Mg3SSe2 (space group Immm), +2% biaxial strain in the (001) plane, other dimensions held / PBEsol / elastic strain energy: 7.657 meV atom⁻¹ / mean in-plane stress σ_∥ (positive = tensile): 3.102 GPa
C6Br4O6Ru2 (space group C2/m) / DSH / calculated minimum direct band gap: 5.336 eV